Calculated properties

[DFT (r2SCAN)] BeCd5Te6 (space group P3m1, #156): calculated band gap Eg = 1.33 eV
[DFT-PBEsol] SrPdF5 (space group Immm, #71): atomic volume = 16.8 Å³ per atom
[vdW-DF3-opt2] Cu3NbSeTe3 (space group R3m, #160): electron effective mass m* = 0.98 m_e
[PET-OMAD-S (machine-learned potential)] MgAg2SnS4 (space group I-42m): softest optical mode frequency at q = 0 (negative if unstable) = 46.95 cm^-1
[TASK] Ga5H9 (space group I4mm, #107): calculated band gap Eg = 3.52 eV
[r2SCAN+D3(BJ)] Ta2Pt2S6TeSe (space group Cm, #8): heat of formation = -0.71 eV per atom
[r2SCANh] NaHgPS4 (space group I-4): calculated band gap Eg = 3.22 eV
[SevenNet-0 (machine-learned potential)] Mn13Fe3 (space group Amm2): softest optical mode frequency at q = 0 (negative if unstable) = 90.86 cm^-1
[hybrid DFT (HSE06)] Fe2Ir4Pt3 (space group C2/m), on the lattice of Fe2Ir4Ni3: density of states N(E) averaged over approximately EF ± 0.2 eV = 0.565 states/eV per atom, near-EF spin polarization = 4.48 %, highest spin moment of any atom = 3.367 μ_B
[DFT-PBEsol] MgAs4O8 (space group P-1, #2) (remark: doubtful: it relaxed to a cell whose proportions differ from the given one's by over 8%): reciprocal of the direction-averaged inverse hole effective mass = 1.601 m_e, median optical excitation energy = 6.464 eV
[MACE-MPA-0 (machine-learned potential)] wurtzite CdS (space group P63mc, #186), (10-10)-plane biaxial strain: +2%: strain energy = 4.581 meV/atom, average in-plane stress (tensile positive) = 1.409 GPa
[DFT (r2SCAN)] Ti5Pd (space group P4/mmm, #123), under uniaxial strain of +0.8% in the [001] direction: atomic volume = 16.7 Å³ per atom
[DFT-PBEsol] SrAl2HfO6 (space group R32, #155): electron effective mass m* = 0.66 m_e
[DFT-PBEsol] KTmS2 (space group R-3m, #166): density of states N(E) averaged over approximately EF ± 0.2 eV = 2.129 states/eV per atom, average band velocity magnitude at EF = 0.475 10⁵ m/s, near-EF spin polarization = -95.41 %, highest spin moment of any atom = 1.670 μ_B
[rev-vdW-DF2] SnGeBi4Te8 (space group C2/m): atomic volume = 33.3 Å³ per atom
[DFT (r2SCAN)] Rb2NaBi (space group P63/mmc), on the lattice of K2NaBi: c33 = 37.55 GPa, c44 = 7.10 GPa, Poisson's ratio from the Hill-averaged bulk and shear moduli = 0.284, longitudinal sound speed in the polycrystalline material = 2.727 km s⁻¹, transverse acoustic velocity vT in polycrystalline form = 1.498 km s⁻¹, Debye temperature (elastic) = 145.9 K
[r2SCAN+rVV10] HfV5Cr2 (space group I4/mmm, #139): heat of formation = 0.23 eV per atom
[DFT (r2SCAN)] NbMoGa6 (space group P4/mmm, #123): c13 = 67.37 GPa, c33 = 269.4 GPa, c44 = 83.77 GPa, highest spin moment of any atom = 0.801 μ_B, Poisson's ratio from the Hill-averaged bulk and shear moduli = 0.251, longitudinal sound speed in the polycrystalline material = 5.526 km s⁻¹
[r2SCAN+D3(BJ)] HfTiBr6 (space group P-31m, #162), (11-20)-plane biaxial strain: +4.5%: relative change in the (11-20) interplanar spacing = -1.458 %
[PET-OMAD-S+D3(BJ) (machine-learned potential)] Ag2ZnSiSe2Te2 (space group C2, #5) (remark: without LO-TO splitting): highest optical phonon frequency at Γ = 397 cm^-1
[PET-OMat-S (machine-learned potential)] Ga3PAs2 (space group C2/c, #15): atomic volume = 18.8 Å³ per atom
[HSE06+D3(BJ)] V3ZrS8 (space group R-3m, #166), lattice fixed to that of Hf3ZrS8: highest spin moment of any atom = 1.171 μ_B
[BEEF-vdW] O (space group I4/mmm, #139): density of states N(E) averaged over approximately EF ± 0.2 eV = 0.498 states/eV per atom, average band velocity magnitude at EF = 4.519 10⁵ m/s
[DFT (r2SCAN)] TaMoN2 (space group Pmm2, #25): density of states N(E) averaged over approximately EF ± 0.2 eV = 0.374 states/eV per atom, average band velocity magnitude at EF = 4.578 10⁵ m/s